V2MoMnB4 (space group Pmm2); DFT (r2SCAN); modulus of rigidity (G): 218 GPa; Young's modulus of elasticity: 514 GPa